tetragonal barium dioxide [I4/mmm], (0 0 1) face, 13.8 Å slab; PW91; surface energy: 0.27 J/m2
Ga3AlN4 [Cm], (010) surface, 7.9 Å film; MACE-MPA-0+D3(BJ) (machine-learned potential); surface energy: 2.12 J/m2
In3AlSc2N6 [C2/m], (0 1 0) face, 14.3 Å slab; PET-MAD-S 1.6 (machine-learned potential); surface energy: 2.07 J/m2
alpha-cristobalite silicon(IV) oxide [P41212], (0 0 1) face, 5.3 Å slab; PBE (remark: doubtful: it includes the strain energy of another functional's geometry); surface energy: 1.92 J/m2; vs measured: SiO2 (phase not stated): mean surface energy = 0.287 J/m²
Sc2AlN3 [C2/m], (100) surface, 4.6 Å film; LDA; surface energy: 3.50 J/m2
fcc iridium, (1 1 0) face, 4.1 Å slab; revPBE (remark: doubtful: it includes the strain energy of another functional's geometry); surface energy: 2.65 J/m2
BiAgPI [R3m], (11-20) face, 4.1 Å slab; PBEsol+D3(BJ) (remark: doubtful: it includes the strain energy of another functional's geometry); surface energy: 0.68 J/m2
NbWO4 [Cmmm], (100) surface, 13.9 Å film; LDA; surface energy: 1.74 J/m2